Calculated properties

crystal, space group, system, functional, remark, result
Hf5In2, "C2/m, monoclinic", "(100) slab, 6.3 Å thin film", PBEsol, -, workfunction 3.58 eV
K2NiF4-type Ca2SiO4, -, "(001) slab, 17.4 Å thin film", r2SCAN, -, E_surf 0.90 J/m2
ordered AuN2Te0.5Se0.5, "P1, triclinic", -, PET-OMat-S+D3(BJ) (machine-learned potential), doubtful: it relaxed to a cell whose proportions differ from the given one's by over 8%, Hill-averaged shear modulus G_H 4.41 GPa; Hill-averaged Young's modulus 11.29 GPa; max. Γ phonon freq. (computed cell) 2416 cm⁻¹; enthalpy of mixing ΔH_mix from the P-1 end members AuN2Te and AuN2Se 1.407 meV/atom; Poisson's ratio from the Hill-averaged bulk and shear moduli 0.280
MnFePdNi, P3m1, -, TM, doubtful, D(E) averaged from about 0.4 eV below to about 0.4 eV above E_F 1.047 states/eV per atom; electron spin polarization in an energy window around E_F 1.12 %; maximum site-projected spin moment 1.985 Bohr magnetons
ordered PtS0.25Se1.25Te0.5, "P3m1, trigonal", "substitutional I on the Te site (site 1 of 2), substitution level 1/6", LDA, -, D(E) averaged from about 0.4 eV below to about 0.4 eV above E_F 0.338 states/eV per atom
V4AlC2P, "P-6m2, hexagonal", -, HSE06, doubtful: it includes the strain energy of another functional's geometry, formation energy per atom -0.76 eV atom⁻¹
CsKPdH4, "I-4m2, tetragonal", "(100) slab, 12.1 Å thin film", HSE06, -, E_vac − E_CBM 1.44 eV
SrCd2, -, "film, in (110) orientation,, ≈11 Å thick, Cd → Zn substitution at the outermost Cd sites", HSE12, -, workfunction 3.14 eV
Li2PbGeCl6, "R3, rhombohedral", "neutral Ge-on-Li antisite defect (site 2 of 2), 40-atom cell, μ_i = μ_i(pure element)", r2SCAN+rVV10, -, defect formation enthalpy ΔH_f 5.31 eV
Ta2VFe, Fm-3m, -, PBEsol, without LO-TO splitting, top zone-centre optical mode 278 cm⁻¹
B2 CaPd, -, "(110) slab, 7.4 Å thin film", PBEsol, -, E_surf 0.85 J/m2
Ba2SnPbOs2O12, C2, -, r2SCAN, -, magnetization M 0.11 μB/atom
TaZn, "P4/nmm, tetragonal", -, PBEsol, -, D(E) averaged from about 0.4 eV below to about 0.4 eV above E_F 0.794 states/eV per atom
PuSb2, "Cmce, orthorhombic", -, rVV10, -, magnetization M 1.67 μB/atom
Y2FeNiGe4, Amm2, "(010) surface, 10.2 Å film", HSE06, -, magnetization M 0.39 μB/atom
PtSbAs, "P21/c, monoclinic", "(001) slab, 6.3 Å thin film", HISS, -, D(E) averaged from about 0.2 eV below to about 0.2 eV above E_F 0.271 states/eV per atom
Sr3Ag8Sn, "Cm, monoclinic", "neutral missing Ag atom (site 1 of 4), 36-atom host supercell", r2SCAN+SOC, -, D(E) averaged from about 0.4 eV below to about 0.4 eV above E_F 0.388 states/eV per atom
Hf6TiC7, R-3m, -, PBEsol, doubtful: it relaxed to a cell whose proportions differ from the given one's by over 8%, D(E) averaged from about 0.4 eV below to about 0.4 eV above E_F 0.153 states/eV per atom
BiAlO3, -, "film, in (100) orientation,, around 8 Å in thickness, indices relative to the ordered structure's axes, outermost Bi exchanged for Sc", PBEsol, -, ionization potential (IP) 5.96 eV
AgAuHg2S2, "P-1, triclinic", -, PBEsol, doubtful: the cell and its end members may not have kept one structure, enthalpy of mixing ΔH_mix from the C2/m end members AuHgS and AgHgS -3.292 meV/atom
Ga3PAs2, "C2, monoclinic", "(100) slab, 17.8 Å thin film", MS0, -, calculated electronic band gap 1.19 eV
CuGaSTe, "Cc, monoclinic", -, r2SCAN, -, effective mass of electrons 0.12 m0
AgGaTe2, "I-42d, tetragonal", "substitutional Be on the Ag site, substitution level 1/8", PBEsol, doubtful, energy of substitution 0.48 eV
Pd18TlIn26, "R3m, rhombohedral", -, r2SCAN+SOC, -, D(E) averaged from about 0.4 eV below to about 0.4 eV above E_F 0.258 states/eV per atom
LaNiPt3Ga6, "P-6m2, hexagonal", -, r2SCAN, -, average volume per atom 16.6 Å³ per atom
Ca2LaCu4Si4, C2/m, -, HSE06, -, D(E) averaged from about 0.4 eV below to about 0.4 eV above E_F 0.352 states/eV per atom
TiVAs, P4/nmm, "(100) surface, 5.3 Å film", MS0, doubtful: it includes the strain energy of another functional's geometry, E_surf 2.20 J/m2
ordered CuIn0.5Al0.5SSe, "C2, monoclinic", "(100) slab, 13.8 Å thin film", vdW-DF3-opt2, doubtful: it includes the strain energy of another functional's geometry, E_surf 0.91 J/m2
Ti3Ir4In, "P4/mmm, tetragonal", -, optB88-vdW, -, D(E) averaged from about 0.4 eV below to about 0.4 eV above E_F 0.687 states/eV per atom
MgAuBiTe3, "P21/m, monoclinic", "(110) slab, 7.8 Å thin film", HSE06, -, E_vac − E_CBM 3.80 eV
Ag7Cu2, C2/m, "neutral Ag vacancy (site 3 of 4), 36-atom cell", r2SCAN+SOC, -, D(E) averaged from about 0.4 eV below to about 0.4 eV above E_F 0.279 states/eV per atom
La2IrAg, "R-3m, rhombohedral", "(11-20) slab, 4.2 Å thin film", SG4, -, D(E) averaged from about 0.2 eV below to about 0.2 eV above E_F 0.680 states/eV per atom